Simulation summary

* PdInSn (Fmmm): r2SCAN energy width ΔE of the hyperbolic window 0.00 eV, average interband ε₂ between 800 and 2500 nm 41
* Sr2RhAu3Sn4 (P-4m2): r2SCAN energy width ΔE of the hyperbolic window 0.00 eV, average interband ε₂ between 800 and 2500 nm 31